harmonic transition-state theory on optB88-vdW//rev-vdW-DF2 predicts that the dissociation of adsorbed CH₂CHCCH into adsorbed CH₂CHCC and H on the Al/Co-terminated CoAl(110) surface (remark: the same calculation in rev-vdW-DF2 missed its lab check on barriers) has a log10 k_fwd (s⁻¹) at 200 °C of 5.2, a log10 k_fwd (s⁻¹) at 300 °C of 6.8, a log10 k_fwd (s⁻¹) at 400 °C of 7.9, a log10 of the reverse rate constant in s⁻¹ at 300 °C, per site at unit coverages of 5.1 and a log10 of the reactive sticking coefficient at 300 °C of 0.0.
harmonic transition-state theory on RPBE//rev-vdW-DF2 gives the reaction SiHI* → SiH* + I* on Si-terminated tetragonal WSi2(112) (remark: no saddle was found on the path) a log10 k_fwd (s⁻¹) at 200 °C of 12.0, a log10 k_fwd (s⁻¹) at 300 °C of 12.3, a log10 k_fwd (s⁻¹) at 400 °C of 12.5 and a log10 of the reverse rate constant in s⁻¹ at 300 °C, per site at unit coverages of 9.3.
harmonic transition-state theory on optB88-vdW//rev-vdW-DF2 predicts that the reaction Ti(CH3)2(Cp)* → Ti(CH3)(Cp)* + CH3* on Al-terminated Al3Ti(110) (remark: the same calculation in rev-vdW-DF2 missed its lab check on barriers) has a log10 k_fwd (s⁻¹) at 200 °C of 12.1, a log10 k_fwd (s⁻¹) at 300 °C of 12.2, a log10 k_fwd (s⁻¹) at 400 °C of 12.3 and a log10 of the reverse rate constant in s⁻¹ at 300 °C, per site at unit coverages of 9.9.
harmonic transition-state theory on RPBE//rev-vdW-DF2 gives the elementary step SiHCl₂* + * → SiCl₂* + H* on NiSi₂(111) with Si termination a log10 k_fwd (s⁻¹) at 200 °C of 3.4, a log10 k_fwd (s⁻¹) at 300 °C of 5.0, a log10 k_fwd (s⁻¹) at 400 °C of 6.1 and a log10 of the reverse rate constant in s⁻¹ at 300 °C, per site at unit coverages of 6.2.
harmonic transition-state theory on optB88-vdW//rev-vdW-DF2 gives the reaction SiHCH3* → SiCH3* + H* on Cu(111) (remark: the same calculation in rev-vdW-DF2 missed its lab check on barriers) a log10 k_fwd (s⁻¹) at 200 °C of 11.2, a log10 k_fwd (s⁻¹) at 300 °C of 11.6, a log10 k_fwd (s⁻¹) at 400 °C of 11.8 and a log10 of the reverse rate constant in s⁻¹ at 300 °C, per site at unit coverages of 10.7.
harmonic transition-state theory on r²SCAN+rVV10//rev-vdW-DF2 gives the dissociation of adsorbed Mo((CH₃)₃CN)(N(CH₃)₂) into Mo(N(CH₃)₂)* and (CH₃)₃CN* on Mo(321) (remark: the same calculation in rev-vdW-DF2 missed its lab check on barriers; a ligand is bound by another atom than usual) a log10 k_fwd (s⁻¹) at 200 °C of 4.7, a log10 k_fwd (s⁻¹) at 300 °C of 6.2 and a log10 k_fwd (s⁻¹) at 400 °C of 7.2.
harmonic transition-state theory on r²SCAN+rVV10//rev-vdW-DF2 gives Al(C₂H₅)₃* + CuCl* → Al(C₂H₅)₃Cl* + Cu* on θ-CuAl₂(001) (Al termination) (remark: the same calculation in rev-vdW-DF2 missed its lab check on barriers; further bonds break past the saddle) a log10 of the forward rate coefficient in s⁻¹ per surface site at 200 °C, for unit coverages of the reactants of 5.3, a log10 of the forward rate coefficient in s⁻¹ per surface site at 300 °C, for unit coverages of the reactants of 6.4 and a log10 of the forward rate coefficient in s⁻¹ per surface site at 400 °C, for unit coverages of the reactants of 7.2.
harmonic transition-state theory on RPBE//rev-vdW-DF2 gives CF₂C(O)O* → CFC(O)O* + F* on Ru(0001) a log10 k_fwd (s⁻¹) at 200 °C of 7.5, a log10 k_fwd (s⁻¹) at 300 °C of 8.4, a log10 k_fwd (s⁻¹) at 400 °C of 9.1 and a log10 of the reverse rate constant in s⁻¹ at 300 °C, per site at unit coverages of 4.3.
harmonic transition-state theory on r²SCAN+rVV10//rev-vdW-DF2 gives Al(CH₃CH(CH₂)CH₃)(Me-amd)(ads) → Al(CH₃CH(CH₂)CH₃)(ads) + Me-amd(ads) on IrAl(110) (Al/Ir termination) (Me-amd: N,N'-dimethylacetamidinate) (remark: the same calculation in rev-vdW-DF2 missed its lab check on barriers) a log10 k_fwd (s⁻¹) at 200 °C of 4.2, a log10 k_fwd (s⁻¹) at 300 °C of 5.6, a log10 k_fwd (s⁻¹) at 400 °C of 6.7 and a log10 of the reverse rate constant in s⁻¹ at 300 °C, per site at unit coverages of 6.2.
harmonic transition-state theory on r²SCAN+rVV10//rev-vdW-DF2 gives the reaction Co(tmeda)Cl2* → Co(CH3N(CH2)CH2CH2N(CH3)CH3)Cl2* + H* on Si-terminated CoSi2(111) (tmeda: tetramethylethylenediamine) (remark: the same calculation in rev-vdW-DF2 missed its lab check on barriers) a log10 k_fwd (s⁻¹) at 200 °C of 4.2, a log10 k_fwd (s⁻¹) at 300 °C of 5.7, a log10 k_fwd (s⁻¹) at 400 °C of 6.7, a log10 of the reverse rate constant in s⁻¹ at 300 °C, per site at unit coverages of 7.3 and a log10 of the reactive sticking coefficient at 300 °C of 0.0.
harmonic transition-state theory on rev-vdW-DF2 predicts that CH₂CHCH₂NC_ad → CH₂CHCHNC_ad + H_ad on δ-Ni₂Si (100) (Ni-terminated, axes b < a < c) (remark: this method missed its lab check on barriers) has a log10 k_fwd (s⁻¹) at 200 °C of 4.8, a log10 k_fwd (s⁻¹) at 300 °C of 6.2, a log10 k_fwd (s⁻¹) at 400 °C of 7.3 and a log10 of the reverse rate constant in s⁻¹ at 300 °C, per site at unit coverages of 7.8.
harmonic transition-state theory on r²SCAN+rVV10//rev-vdW-DF2 gives the reaction Ti(CH3CH(CH3)OH)(CH3CH(CH3)O)3(NH2)* → Ti(CH3CH(CH3)O)3(NH2)* + CH3CH(CH3)OH* on N/Ti-terminated TiN(100) (remark: the same calculation in rev-vdW-DF2 missed its lab check on barriers) a log10 k_fwd (s⁻¹) at 200 °C of 5.9, a log10 k_fwd (s⁻¹) at 300 °C of 7.3, a log10 k_fwd (s⁻¹) at 400 °C of 8.3 and a log10 of the reverse rate constant in s⁻¹ at 300 °C, per site at unit coverages of 3.8.
harmonic transition-state theory on RPBE//rev-vdW-DF2 gives the reaction SiH3OCH3* → SiH2OCH3* + H* on Si-terminated NbSi2(10-12) a log10 k_fwd (s⁻¹) at 200 °C of 13.0, a log10 k_fwd (s⁻¹) at 300 °C of 13.1, a log10 k_fwd (s⁻¹) at 400 °C of 13.1 and a log10 of the reactive sticking coefficient at 300 °C of -3.1.
harmonic transition-state theory on rev-vdW-DF2 predicts that HCOOH(a) → COOH(a) + H(a) on the Rh(111) surface with a preadsorbed chlorine density of 6.0 atoms/nm² (1.01 nm² cell) (remark: this method missed its lab check on clean surfaces' barriers) has a log10 k_fwd (s⁻¹) at 200 °C of 7.5, a log10 k_fwd (s⁻¹) at 300 °C of 8.3, a log10 k_fwd (s⁻¹) at 400 °C of 8.8 and a log10 of the reverse rate constant in s⁻¹ at 300 °C, per site at unit coverages of 5.6.
harmonic transition-state theory on optB88-vdW//rev-vdW-DF2 predicts that SiF₂CH₃(ads) → SiFCH₃(ads) + F(ads) on hexagonal MoSi₂(101̄1) (Si termination) (remark: the same calculation in rev-vdW-DF2 missed its lab check on barriers; no saddle was found on the path) has a log10 k_fwd (s⁻¹) at 200 °C of 13.0, a log10 k_fwd (s⁻¹) at 300 °C of 13.1, a log10 k_fwd (s⁻¹) at 400 °C of 13.1 and a log10 of the reverse rate constant in s⁻¹ at 300 °C, per site at unit coverages of 11.7.
harmonic transition-state theory on r²SCAN+rVV10//rev-vdW-DF2 predicts that the surface step CoCl* + H* → Co* + HCl* on the Co/Si-terminated CoSi(100) surface (remark: the same calculation in rev-vdW-DF2 missed its lab check on barriers; the energy of spin polarization is rev-vdW-DF2's; the saddle is mainly another motion than the bond's breaking; the slab's lower magnetic state isn't used) has a log10 of the forward rate coefficient in s⁻¹ per surface site at 200 °C, for unit coverages of the reactants of -6.8, a log10 of the forward rate coefficient in s⁻¹ per surface site at 300 °C, for unit coverages of the reactants of -3.1, a log10 of the forward rate coefficient in s⁻¹ per surface site at 400 °C, for unit coverages of the reactants of -0.4 and a log10 of the reverse rate constant in s⁻¹ at 300 °C, per site at unit coverages of 12.5.